Computed values

Q: What does r2SCAN+rVV10 give for the (001) surface of YAgTe2 (space group P-421m) (ending in 2 Te over Y)?
A: The mean in-plane tensile surface stress is 1.1 N/m.

Q: What does r²SCAN give for the Nb3B3C(001) surface (space group Cmcm) (outermost layer Nb3B3C, subsurface Nb3B3C)?
A: The mean in-plane tensile surface stress is 2.6 N/m.

Q: What does r²SCAN give for the (001) surface of ZrAg2 (space group I4/mmm) (ending in Ag over Zr)?
A: The mean in-plane tensile surface stress is 3.4 N/m.

Task: estimate the r2SCAN+rVV10 result for the ordered Hg0.5Zn0.5Se(010) surface (space group Pna21) (outermost layer Se, subsurface HgZn).
Answer: mean in-plane tensile surface stress 0.3 N/m

Task: estimate the r²SCAN result for the Zr3Fe2Si3(021) surface (space group Cmcm) (outermost layer Zr, subsurface Si).
Answer: mean in-plane tensile surface stress 0.0 N/m

Task: estimate the r²SCAN result for the (110) surface of ScAg2In (space group Fm-3m) (ending in ScAg2In over ScAg2In).
Answer: mean in-plane tensile surface stress 1.7 N/m

Task: estimate the r²SCAN result for the HoH2(111) surface (space group Fm-3m) (outermost layer H, subsurface Ho).
Answer: mean in-plane tensile surface stress 1.2 N/m

Q: What does r²SCAN give for the Ti3AlC(110) surface (space group Pm-3m) (outermost layer a half-occupied layer of Ti, subsurface TiAlC)?
A: The mean in-plane tensile surface stress is 1.6 N/m.

Q: What does r²SCAN give for the Y2AlGe3(001) surface (space group Pnma) (outermost layer Y, subsurface Ge)?
A: The mean in-plane tensile surface stress is 2.5 N/m.

Q: What does r²SCAN give for the La6TaO12(21-34) surface (space group R-3) (outermost layer 2 O, subsurface La6TaO8)?
A: The mean in-plane tensile surface stress is 0.6 N/m.

Task: estimate the r²SCAN result for the (100) surface of Cu2AuGa (space group Pmmn) (ending in Cu2AuGa over Cu2AuGa).
Answer: mean in-plane tensile surface stress 3.6 N/m

Q: What does r²SCAN give for the MnNiAs(10-10) surface (space group P-62m) (outermost layer Mn, subsurface As)?
A: The mean in-plane tensile surface stress is 1.9 N/m.